Computed values

HSE06 on r²SCAN+rVV10 geometries gives a perovskite cell of 8 BaTiO$_3$ units with co-substitution of 1 Ba by La and 1 O by N (lowest arrangement found, stress-free, space group Cm) (remark: not checked against measurements) a calculated band gap of 2.93 eV. HSE06-D3(BJ) on r²SCAN+rVV10 geometries gives one Ne atom on free-standing pristine monolayer InSe (at the transition state for passing through) a calculated gap between the filled and empty levels at Γ (in a periodic sheet of 64 atoms) of 2.38 eV. r²SCAN+rVV10 gives Si(OEt)4 adsorbed on a free monolayer of MoS2, with one top S in 16 missing (coverage 0.72 per nm², intact) (remark: not checked against measurements) an adsorption energy (negative if bound) of -0.77 eV. HISS predicts that an O vacancy in the interfacial region between Al$_2$O$_3$ and the In-terminated InP(001) substrate (0.1 Å into the amorphous Al2O3 from interface 1, the upper cation-terminated (001) face of InP against Al2O3, at a site bonded to 1 Al + 2 In, Fermi level at the VBM of InP, against O2 molecules) (remark: one site in one model; includes a wider rearrangement of the stack; a charge may be bound only by the small cell; not checked against measurements) has a formation energy (charge -1) of 6.69 eV. DFT (r2SCAN) predicts that an O atom (bonded to 3 In; 3.52 Å from the defect) at an O vacancy holding one H (charge -1; as H on metal; the missing O was bonded to 4 In; nearest metals In at 2.0 Å, In at 2.5 Å, In at 2.5 Å, Ga at 2.7 Å and In at 3.2 Å) in a-InGaZnO (In:Ga:Zn = 10:1:1) (remark: such values missed their lab check; a learned potential made the glass; it may ionize in a larger cell; metals trap two of the electrons, and in HSE06 such forms are almost never as stable as charge +1; includes a lasting rearrangement of the glass) has a quadrupole coupling C_Q of ¹⁷O of 5.17 MHz and a field-gradient asymmetry η of 0.36. DFT (r2SCAN) gives a monolayer of SnS-type PbSnSe$_2$ whose upper sublayer holds Sn and Se and whose lower sublayer holds Pb and Se (in a form with no polar shift, on its own relaxed lattice) (remark: not checked against measurements) an energy relative to the polar form of 23.18 meV per 4-atom cell. harmonic transition-state theory on optB88-vdW//rev-vdW-DF2 predicts that the reaction AlCpCl2* → AlCl2* + (Cp)* on Al-terminated NiAl(100) (remark: the same calculation in rev-vdW-DF2 missed its lab check on barriers) has a log10 of the backward rate constant in s⁻¹ (300 °C, per site at unit coverages) of 7.9 and a log10 of the reaction probability per collision from the gas (300 °C) of 0.0. HSE06-D3(BJ)//r²SCAN+rVV10 with a ωB97M-V cluster correction gives the etch step (*O)3SiF + HF(g) + NH3(g) → (*O)2SiF2 + *OH + NH3(g) (HF breaking the Si-O back bond, with NH3 as the proton's relay; once the site has reacted with 1 HF) on bare α-quartz SiO2(0001), closed by siloxane bridges (1.44 nm² cell) (remark: r2SCAN+rVV10 missed its lab check on barriers) an activation barrier (from the adsorbed state) of 0.31 eV, a transition-state energy (relative to the separated reactants) of -0.59 eV, a reverse barrier (from the adsorbed products) of 0.14 eV and an overall barrier (largest rise from any state to a later one, desorption included) of 0.68 eV. DFT (r2SCAN) gives Al on Si's site near the interface of SiO2 on the polar faces of Al0.25Ga0.75N (5.9 Å into the amorphous SiO2 from interface 1, the metal face, (0001), of Al0.25Ga0.75N against SiO2, at a site bonded to 4 O, Fermi level at the VBM of Al0.25Ga0.75N, against fcc Al and Si) (remark: one site in one model; not checked against measurements) a formation energy (charge 0) of 2.41 eV and a formation energy (charge -1) of 2.68 eV. r²SCAN-D4//ωB97X-D3(BJ) gives gaseous Mo(CO)5(SMe2) (name: pentacarbonyl(dimethyl sulfide)molybdenum) (remark: not checked against measurements) a vertical ionization energy of 7.81 eV, an adiabatic ionization energy of 7.60 eV, a vertical electron affinity of 0.43 eV, an adiabatic electron affinity (the anion is in loosely held pieces) of 1.00 eV and an anion vertical detachment energy (the anion is in loosely held pieces) of 2.40 eV. DFT (r2SCAN) gives a zinc dopant on an indium site adjacent to a nitrogen dopant on an oxygen site (Zn$_{\mathrm{In}}$–N$_{\mathrm{O}}$) in bixbyite In$_2$O$_3$ (charge +3, C1 symmetry, local vibrational mode: the 2nd highest of 3, an asymmetric O-N-O stretch) (remark: its lab check passed, but had no case like this) an isotope shift of the harmonic wavenumber (¹⁵N in place of ¹⁴N at the defect's N) of -19.2 cm-1. r²SCAN+rVV10 predicts that a free-standing (101) film of 6 cation layers cut from polar orthorhombic (Pmn21) HfO2 (indexed on a 3.4 × 5.1 × 3.8 Å cell, with 1 H2O taken up on each face per 26 Å² cell, faces named by its polarization as cut) (remark: not checked against measurements) has an energy of the crystal that it was cut from relative to the bulk monoclinic (P21/c) phase of 109.9 meV per cation. LAK ΔSCF on r²SCAN geometries gives an In atom (neighbours O at 2.05, 2.11, 2.11, 2.12 and 2.47 Å; nearest metal Ga at 3.35 Å; 2.91 Å from the defect) at interstitial H (charge +1; as a hydroxyl; nearest metals Ga at 2.4 Å, In at 2.6 Å, In at 2.7 Å, In at 2.9 Å and In at 3.1 Å) in amorphous In-Ga oxide (In:Ga = 3:1) (remark: not checked against measurements; a learned potential made the glass; without the cell's charged background, about 0.2 eV higher per unit of positive charge) a core-level In 3d binding-energy shift (relative to its element's mean in the defect-free film) of 0.14 eV. r²SCAN+rVV10 gives a C atom (bonded to 3 H and C; 4.2 Å above the adsorbate-free surface's top heavy atom) of intact adsorbed ZnEt2 on bare W(110) (coverage 0.88 per nm²) (remark: at best metastable, as a reacted form is lower) a shortest bond length C-H of 1.09 Å, a longest bond length C-H of 1.10 Å and a bond length C-C of 1.52 Å. HSE06 on r²SCAN geometries predicts that an O atom (bonded to 4 In at 2.09 to 2.34 Å) in amorphous indium-zinc oxide (5:1 In:Zn) (defect-free, quenched sample 3) (remark: such values missed their lab check; a learned potential made the glass) has a quadrupole coupling C_Q of ¹⁷O of 2.67 MHz. DD-PBE0 on HSE06 geometries gives Pb on Al's site in α-Al2O3 in R-3c (charge 0, spin 1/2, about C3 symmetry, nucleus: Al with 6 O at 1.82 to 1.99 Å, 2.95 Å from the atom with the most spin, mean of 3 alike) (remark: the isotropic part lacks core polarization) an isotropic ²⁷Al hyperfine coupling a of -4.45 MHz and an axial ²⁷Al hyperfine coupling b (A∥ = a + 2b) of 0.35 MHz. DFT (r2SCAN) predicts that substitutionally Ce-doped MgZnO$_2$ (Pmc21, 6.25% of Zn sites, 1.3×10²¹ cm⁻³) (ordered alloy, periodic array of neutral dopants, at the undoped r2SCAN lattice, no spin-orbit coupling) (remark: not checked against measurements; one dopant per cell can't show mixed charge states; dopant states pin the Fermi level, so the carrier count is an estimate) has a number of free electrons per dopant of 0.85. hybrid DFT (HSE06) gives Ca on Zr's site in HfZrO4 in P-1 (an ordered alloy, with the pure elements as reservoirs) (remark: a hybrid suits this metal reservoir poorly; not checked against measurements) a formation energy with Fermi level in mid gap of 3.81 eV, a most stable charge with Fermi level in mid gap of -2 e, a formation energy with Fermi level at valence band top (charge +2) of 5.78 eV, a formation energy with Fermi level at valence band top (charge +1) of 5.88 eV, a formation energy with Fermi level at valence band top (charge 0) of 6.75 eV and a formation energy with Fermi level at valence band top (charge -2) of 9.26 eV. DD-RSH-CAM gives a lead dopant on a beryllium site (Pb$_{\mathrm{Be}}$) in wurtzite BeO in P6$_3$mc, #186 (remark: spin-orbit coupling matters here, and is left out; the host's gap may be too wide) a transition level above valence band (-1/-2) of 9.59 eV and a transition level below conduction band (-1/-2) of 2.07 eV. DFT (r2SCAN) predicts that H_i in a-In-Ti-O (In:Ti = 5:1) (remark: a learned potential made the glass; not checked against measurements) has a standard deviation over sites of the lowest single-hop barrier (charge +1, the proton moves to another O) of 0.31 eV. hybrid DFT (HSE06) gives a Ge dangling bond with two Ge back bonds and one O back bond near the Ge(001)/Al$_2$O$_3$ interface after Cl addition (0.2 Å into the Ge from interface 2, the lower (001) face of Ge against Al2O3) (remark: one site in one model; this method missed its lab check) an isotropic Ge-73 hyperfine coupling of the atom with the most spin (charge state -1) of -513.5 MHz. DFT (r2SCAN) gives orthorhombic antipolar ZrO$_2$ (space group No. 61, Pbca) containing silicon on 3.12% and tin on 3.12% of its cation sites (stress-free, one quasi-random Zr30SiSnO64 cell) (remark: not checked against measurements) an energy relative to the polar Pca21 phase of 9.0 meV per formula unit. RPBE//r²SCAN+rVV10 gives hydroxylated monoclinic ZrO2(001), with 7.5 bridging OH per nm², after adsorbing 7.5 HF per nm² (1.07 nm² cell) (remark: a rebuilt layer, which a real surface needn't reach) a shift of the vacuum level from the unmodified surface (against the potential deep in the slab) of -0.14 eV. HISS gives near-interfacial V_O defect with one S atom added, a-Al$_2$O$_3$ on a-InGaZnO$_4$ (2.4 Å into the amorphous InGaZnO4 from interface 1) (remark: one site in one model; a nearby site is lower; a lower state of another sort isn't counted; a lower structure may be missing; the passivant doesn't stay bonded at the defect; includes a wider rearrangement of the stack; an unsure charge correction; not checked against measurements) a binding energy (positive if bound) relative to a free S atom (Fermi level at the VBM of amorphous InGaZnO4) of 13.23 eV and a binding energy (positive if bound) relative to a free S atom (Fermi level at mid-gap of amorphous InGaZnO4) of 6.13 eV. RPBE on r²SCAN geometries gives a scandium dopant on a molybdenum site (Sc$_{\mathrm{Mo}}$) in orthorhombic MoN in Pnma, #62 (remark: not checked against measurements; the perfect host can distort, which makes this less sure) a solution energy (against bulk Sc and bulk Mo) of -2.38 eV. harmonic transition-state theory on optB88-vdW//rev-vdW-DF2 predicts that the reaction Si2Cl6* → 2 SiCl3* on Si-terminated TaSi2(10-12) precovered with 15.7 F per nm² (1.53 nm² cell) (remark: the same calculation in rev-vdW-DF2 missed its lab check on clean surfaces' barriers; the layer has a lower arrangement that the search missed; the barrier may be far too high, as the path may not begin at the reactant's lowest pose; the surface itself rearranges; counts from the reactant's rearranged layer; the top may be too high, as its layer is in a higher form than the reactant's; the search may have missed a lower arrangement of the layer; may include a further rebuilding of the surface; may be too fast, as any rise to the separated fragments isn't counted; further bonds break past the saddle) has a log10 of the reaction probability per collision from the gas (300 °C, if the layer doesn't block it) of -34.9. RPBE//rev-vdW-DF2 predicts that the reaction CoCp2(g) + CH3OH(g) → Co(s) + 2 CpH(g) + HCHO(g) (remark: this method missed its lab check, putting depositions too far uphill) has an electronic reaction energy of 0.52 eV, a reaction free energy with each gas at 1 bar (200 °C) of -0.32 eV, a reaction free energy with each gas at 1 bar (300 °C) of -0.47 eV and a reaction free energy with each gas at 1 bar (400 °C) of -0.61 eV. hybrid DFT (HSE06) predicts that a fluorine dopant on an oxygen site adjacent to a fluorine dopant on an oxygen site (F$_{\mathrm{O}}$–F$_{\mathrm{O}}$) in zircon (ZrSiO$_4$) (charge +1, spin 1/2, about C2 symmetry, nucleus: Si with 4 O at 1.61 to 1.63 Å, 3.6 Å from the atom with the most spin, mean of 2 alike) (remark: this charge is never the stable one) has a net spin on the atom (in its Voronoi cell) of 0.005 electrons, a net p spin on the atom (in its PAW sphere) of 0.002 electrons and a net d spin on the atom (in its PAW sphere) of 0.002 electrons. r²SCAN+rVV10 on rescaled r²SCAN geometries predicts that B at a vacancy trap on the Pd sublattice of hexagonal Pd$_2$Si in P-62m, #189 (the lowest of the inequivalent Pd sites, B next to 2 Si and 4 Pd, including the vacancy's formation, B taken from α-rhombohedral B, removed Pd referred to the pure element) (remark: not checked against measurements; a site further from the vacancy may bind it more) has a solution energy (without zero-point energy) of 2.74 eV. r²SCAN+rVV10//rev-vdW-DF2 gives the reaction SiH3CH3* → CH3* + SiH3* on Si-terminated C54-TiSi2(111) precovered with 4.4 CH3CH(CH3)O per nm² (1.36 nm² cell) (remark: the same calculation in rev-vdW-DF2 missed its lab check on clean surfaces' barriers; the surface itself rearranges; the layer rearranges into a lower form than its reference; an adsorbed state may be short-lived; the layer has a lower arrangement that the search missed; counts from the reactant's rearranged layer; the top may be too high, as its layer is in a higher form than the reactant's; the search may have missed a lower arrangement of the layer) an activation barrier from the adsorbed reactant of 2.01 eV. DFT (PBEsol) predicts that a cubic Ni(557) slab in Fm-3m, #225 (unreconstructed, vicinal to (111)) (remark: not checked against measurements) has a work function of 5.04 eV. In experiments on Ni (Fm-3m), the work function is 5.35 eV. HSE06+D3(BJ) gives an O dangling bond (backed by three Hf) near the interface of amorphous HfO$_2$ on monolayer MoS$_2$ (1.4 Å into the amorphous HfO2 from interface 2, total charge 0, reaction: O-H + H′2 → O-H′ + HH′) (remark: one path at one site in one model; not checked against measurements) a reaction energy (final less initial state) of 0.00 eV.